{"compound": "(11-20)-oriented Cd2ZnS2Te surface", "space_group": "P3m1, #156", "system": "10.4 Å film", "method": "PET-OMAD-S+D3(BJ) (machine-learned potential)", "surface energy γ [J/m2]": 0.42}
{"compound": "(101)-oriented V2MnRu3 surface", "space_group": "P4/mmm, #123", "system": "8.5 Å film", "method": "PET-OMat-S (machine-learned potential)", "remark": "not the ground state", "surface energy γ [J/m2]": 2.58}
{"compound": "Pb3Sn2SeTe4", "space_group": "I4/mmm", "system": "(110) surface, 6.3 Å film", "method": "optB88-vdW", "surface energy γ [J/m2]": 0.25}
{"compound": "(001)-oriented LaZnGa3 surface", "space_group": "P21/m, #11", "system": "22.8 Å film", "method": "DFT-PBEsol", "surface energy γ [J/m2]": 1.05}
{"compound": "Zr5GaSn2", "space_group": "I4/mcm", "system": "(101) surface, 12.2 Å film", "method": "BLYP", "remark": "doubtful: it includes the strain energy of another functional's geometry", "surface energy γ [J/m2]": 1.20}
{"compound": "(100)-oriented Au4Cu5Zn surface", "space_group": "C2/m, #12", "system": "13.4 Å film", "method": "DFT-HSE06", "remark": "doubtful: it includes the strain energy of another functional's geometry", "surface energy γ [J/m2]": 1.18}
{"compound": "Ga-III", "space_group": "I4/mmm", "system": "(110) surface, 6.0 Å film", "method": "DFT-r2SCAN", "surface energy γ [J/m2]": 0.59, "measured": "Ga (Cmce): mean surface energy = 0.77 J/m² (293 K)"}
{"compound": "(11-20)-oriented BaLa2Co surface", "space_group": "P-3m1, #164", "system": "6.1 Å film", "method": "DFT-r2SCAN", "surface energy γ [J/m2]": 0.63}